Computed values

At the DFT-PBEsol level, ordered Fe₃Sn₀.₅Si₀.₅ (space group P4/mmm, No. 123) ((100)-layered antiferromagnetic order) shows a magnetic moment per atom of 0.25 μ_B/atom.